DFT results

With PBE, we obtain for HfWN2 [P-6m2] an atomic volume of 11 Å^3/atom. With PBEsol, we obtain for Ga2B3P5 [Imm2] (under uniaxial strain of -2.4% in the [001] direction) an atomic volume of 14 Å^3/atom.